## aqueous complexation [Ru(C2O4)2(H2O)2]⁻ + C2O4²⁻ = [Ru(C2O4)3]³⁻ + 2 H2O, ligand, in any protonation state: oxalate
PBE0-D3(BJ)/SMD//B3LYP-D4 with no outer waters results
remark: the same calculation in ωB97M-V/SMD missed its lab check; the method's mean absolute error on like measurements is 10.0 log units
log₁₀ K_bind (25 °C): 13.8

## elementary step CHCCH* + * → CHC* + CH* on Ir(100)
r²SCAN+rVV10//rev-vdW-DF2 results
remark: not checked against measurements
reaction energy with each species adsorbed separately: -0.91 eV

## RhSi (Pnma, orthorhombic), Li replacing Si (Li(Si))
optB86b-vdW on r²SCAN geometries results
remark: not checked against measurements
Li impurity formation energy, referenced to bulk Li and bulk Si: 1.58 eV

## monoclinic HfO2 (P21/c), Mg on Hf's site next to Ti on Hf's site, net spin 0 μB at charge 0 and 1 μB at charge -1, in a metastable form at charge 0
HSE06 + one-dimensional multiphonon theory results
remark: may be a broken-symmetry spin state; one charge is never the lowest (negative U); the carrier changes its orbital on the way; the host also self-traps holes; from an extrapolated curve; near or past the s-wave limit, so it only shows fast capture; such values missed their lab check badly, and real capture can be far faster
direct multiphonon-emission cross section for valence-band hole capture at room temperature, q = -1: 1.1e-13 cm²
direct multiphonon-emission cross section for valence-band hole capture at 150 K, q = -1: 1e-13 cm²
direct multiphonon-emission cross section for valence-band hole capture at 450 K, q = -1: 1.1e-13 cm²
hole trapping coefficient at room temperature via direct multiphonon emission, trap charge state -1 prior to capture: 7.1e-07 cm³/s
activation energy of the hole capture cross section near 300 K for charge state -1: 0.00 eV

## Ru substituting for Si at the (114)[1-10] symmetric tilt grain boundary in C11b WSi2, substituting for Si 0.7 Å from the boundary plane, one solute atom per 0.82 nm²
DFT-r2SCAN results
remark: not checked against measurements
ΔE_seg from a substitutional site in bulk WSi2 (negative = attractive): -2.95 eV

## sulfur substituted for silicon at the (103)[010] symmetrical tilt grain boundary in C11b-structured MoSi2, 1 solute atom per 0.99 nm²
DFT-r2SCAN results
remark: not checked against measurements
minimum segregation energy over all sites, relative to a substitutional site in bulk MoSi2 (negative if bound): -0.27 eV

## clean monoclinic ZrO2(-111) slab, S atom (in C4H9S; bonded to C, and to Zr of the surface; accepting an H bond from O) of reacted BuSH (split into C4H9S (on Zr) and H (on O)), adsorbed at an areal density of 0.75/nm²
r²SCAN on r²SCAN+rVV10 geometries results
remark: other products may be lower
S Bader charge (ground state): -0.64 e
atoms-in-molecules (AIM) charge on S with the core vacancy present and its charge counted: -0.37 e
number of electrons gained by the adsorbate on core-hole formation from Bader analysis, which overestimates the charge transfer: 0.31

## Al3O3N glass, reaction Al-O + HBr → Al-Br + H-O of one molecule with one Al-O bond, one typical site, r(Al–O) = 1.76 Å, CN of attacked Al = 2 O + 2 N, CN of leaving O = 3 Al, θ(Al–O–Al) = 93°, 137° from the reacting bond
PBE0-D3(BJ) on r²SCAN+rVV10 geometries results
remark: a learned potential made the glass
calculated zone-center band gap of the bare supercell before adding the molecule: 5.47 eV
calculated Γ–Γ gap of the periodic cell at the reactant-complex geometry: 5.54 eV